Computed values

Co<sub>2</sub>ZrSiGe in Cmmm, 1/1 superlattice by BEEF-vdW → calculated band gap E<sub>g</sub> 0.00 eV
ZrTiSe<sub>2</sub>H<sub>2</sub>Br<sub>2</sub> in R3m, 1/1 superlattice by r²SCAN+D3(BJ) → cell volume per atom 17.9 Å³ per atom